AlMeCl2 adsorbed on bare NiSi(010), in the setting Pnma, whose b is the shortest axis (undissociated, 0.89 molecules/nm²) was studied in rev-vdW-DF2 (remark: may include a relaxation of the slab itself; the thin slab distorts; the surface is metastable, as it has a lower form; at best metastable, as a reacted form is lower in r2SCAN+rVV10), where its shortest Cl_ads–Ni_surf bond distance equals 2.40 Å.